r²SCAN+rVV10 predicts that MgNi2Sb [Fm-3m, cubic] has a mass density of 7.75 g/cm^3, an energy above the convex hull of competing phases of 116 meV/atom, a cohesive energy per atom of 3.82 eV/atom and a density of states at the Fermi level of 0.38 per eV per atom.

r²SCAN+U predicts that LiFeTiO4 [P212121, orthorhombic] has a mass density of 3.99 g/cm^3 and an energy above the convex hull of competing phases of 22 meV/atom.